First-principles data

Within RPBE//rev-vdW-DF2, the (301) face of tetragonal diplatinum silicide in I4/mmm, no. 139 (outer planes as cut: Pt/Pt/Si/Pt at depths of 0.0/0.6/1.0/1.3 Å, axes: 4.0 × 4.0 × 6.0 Å) (remark: not checked against measurements) is found to have a specific surface energy (at mid-range chemical potentials) of 1.61 J/m². The (111) face of orthorhombic Rh2Si in Pnma, no. 62 (outer planes as cut: Si/Rh/Rh/Si at depths of 0.0/0.1/0.3/0.4 Å, axes: 5.5 × 3.9 × 7.4 Å) was studied in optB88-vdW//rev-vdW-DF2 (remark: not checked against measurements), where its specific surface energy (at mid-range chemical potentials) equals 2.33 J/m². a freestanding ZrO2 membrane with (100) faces and 8 cation layers, derived from the tetragonal P42/nmc polymorph (indices for (a, b, c) = (3.6, 3.6, 5.2) Å, 3 HF(ads) per 37 Å² on each side) was studied in PBEsol on r2SCAN+rVV10 geometries (remark: not checked against measurements; it may have no barrier to the lower form; only metastable), where its specific surface energy (mean of both faces, relative to the crystal and free HF at 0 K) equals -0.80 J/m² and its formation energy relative to monoclinic P21/c bulk and gas-phase HF at 0 K equals -155.9 meV per cation. Within PBEsol on r2SCAN+rVV10 geometries, a free-standing (001) film of 6 cation layers cut from monoclinic (P21/c) Hf0.5Zr0.5O2 (Hf and Zr in alternate planes, with 1 × (O added as a peroxide) on each face per 27 Å² cell) (remark: not checked against measurements) is found to have a specific surface energy (mean of both faces, relative to the crystal and free O2 at 0 K) of 1.59 J/m², a formation energy relative to monoclinic P21/c bulk and gas-phase O2 at 0 K of 438.9 meV per cation, a ΔE_bulk of the parent phase relative to the m-phase (P21/c) of 0.1 meV per cation, an energy to add oxygen from O2 to the adsorbate-free film as peroxide, per added atom (negative if downhill) of -0.056 eV and an absolute vacuum-level difference between the two surfaces of 0.32 eV.